First-principles data

With r2SCAN, we obtain for monoclinic EuThPd2 (P2_1/m) a sizes of spin moments (with spin-orbit coupling, Eu) of 6.79 μB.
Calculations on cubic YbPdSb (F-43m) with r2SCAN yield a sizes of spin moments (with spin-orbit coupling, Yb) of 0.30 μB and a net spin moment (with spin-orbit coupling) of 0.32 μB per formula unit.
Calculations on NiMnI4 (R-3m) with r2SCAN+U+rVV10 yield a sizes of spin moments (with spin-orbit coupling, Ni) of 1.53 μB, a sizes of spin moments (with spin-orbit coupling, Mn) of 4.60 μB, a sizes of spin moments (with spin-orbit coupling, I) of 0.11 μB and a net spin moment (with spin-orbit coupling) of 3.01 μB per formula unit.
Calculations on monoclinic Na2Pa2ZrSe6 (C2/m) with r2SCAN+rVV10 yield a sizes of spin moments (with spin-orbit coupling, Pa) of 0.96 μB and a sizes of spin moments (with spin-orbit coupling, Zr) of 0.61 μB.
Calculations on monoclinic Li4OsTcO6 (C2) with r2SCAN yield a sizes of spin moments (with spin-orbit coupling, Os) of 0.46 μB and a sizes of spin moments (with spin-orbit coupling, Tc) of 1.18 μB.
With r2SCAN+rVV10, we obtain for KUAu2Sb2 (P-3m1) a sizes of spin moments (with spin-orbit coupling, U) of 2.42 μB.
Calculations on cubic HfCoIrZn (F-43m) with r2SCAN yield a sizes of spin moments (with spin-orbit coupling, Co) of 1.25 μB.
With r2SCAN+U+rVV10, we obtain for cubic Rb2NiSnBr6 (Fm-3m) a sizes of spin moments (with spin-orbit coupling, Ni) of 1.55 μB.
With r2SCAN+rVV10, we obtain for monoclinic TlNpCl5 (C2/c) a sizes of spin moments (with spin-orbit coupling, Np) of 2.68 μB.
Calculations on tetragonal VPt14Zn (P4/mmm) with r2SCAN yield a sizes of spin moments (with spin-orbit coupling, V) of 1.00 μB.
With r2SCAN+U, we obtain for cubic YbCu3Fe4O12 (Im-3) a sizes of spin moments (with spin-orbit coupling, Yb) of 0.76 μB and a sizes of spin moments (with spin-orbit coupling, Fe) of 3.89 μB.
Calculations on Ba2CaBi2CuF14 (C2/c) with r2SCAN+U yield a sizes of spin moments (with spin-orbit coupling, Cu) of 0.80 μB and a net spin moment (with spin-orbit coupling) of 1.00 μB per formula unit.
With r2SCAN+U+rVV10, we obtain for monoclinic Mn2TeI8 (C2/m) a sizes of spin moments (with spin-orbit coupling, Mn) of 4.46 μB.
With r2SCAN, we obtain for hexagonal Zr5CoSb3 (P6_3/mcm) a sizes of spin moments (with spin-orbit coupling, Co) of 1.35 μB.
Calculations on hexagonal HfFeP (P-62m) with r2SCAN yield a sizes of spin moments (with spin-orbit coupling, Fe) of 1.96 μB.
With r2SCAN+U+rVV10, we obtain for tetragonal Fr3Mn2Cl7 (I4/mmm) a sizes of spin moments (with spin-orbit coupling, Mn) of 4.47 μB.